[DFT (PBEsol)] NiAs-type CuSn(10-10) surface, slab thickness = 14.2 Å: surface energy per unit area = 0.96 J/m²